Σ99 (771)[1-10] symmetric tilt grain boundary in fcc Cu, elongated perpendicular to the interface at 0 K, in-plane lattice constrained, 66-site bicrystal, least width 2.5 Å, interfaces separated by 12 Å, 450 eV cutoff by RPBE (remark: not checked against measurements; a lower structure of the boundary exists) → last normal stress before it first gives way 7.1 GPa